1. triclinic Cd3As2O8 (space group P-1, no. 2): HSE06 (remark: without LO-TO splitting) highest zone-center phonon frequency 857 cm⁻¹
2. hexagonal Ti2Sn (space group P6_3/mmc, no. 194), ε_biax = -1.5% in the (0001) plane: PET-OMat-S (machine-learned potential) lowest optical phonon at the zone centre (negative if imaginary) 18.84 cm⁻¹
3. tetragonal BaNiSn3 (space group I4mm, no. 107): HSE06 volume 25.4 Å³ per atom
4. GePTe3 (space group R-3), +3% biaxial strain in the (0001) plane, other dimensions held: r2SCAN+D3(BJ) (remark: doubtful: it relaxed to a cell whose proportions differ from the given one's by over 8%) computed smallest direct gap 0.695 eV
5. tetragonal strontium orthosilicate (space group I4/mmm, no. 139): r2SCAN static dielectric constant 17.4
6. LaInS2 (space group Amm2): PBEsol volume 22.9 Å³ per atom
7. tetragonal CaAuCuGe2 (space group I-4m2, no. 119): PBEsol density of states within about 0.2 eV of the Fermi level 0.308 states/eV per atom, shear modulus (Hill average) 22.51 GPa, Young's modulus (Hill average) 62.10 GPa, elastic constant C11 138.4 GPa, elastic constant C12 31.47 GPa, elastic constant C13 75.25 GPa
8. tetragonal TiPdRhGa (space group I-4m2, no. 119): r2SCAN+SOC volume 14.4 Å³ per atom